{"compound": "HfZrPt6", "space_group": "P4/mmm", "method": "DFT (r2SCAN)", "shear modulus G [GPa]": 115, "Young's modulus E [GPa]": 300}
{"compound": "α-Ta5Si3", "space_group": "I4/mcm", "method": "r²SCAN, intrinsic part, bands filled at 300 K", "SHC for spin along the spin-current direction (r2SCAN) [ħ/e S/cm]": 250, "σ_SH (r2SCAN) [ħ/e S/cm]": -984}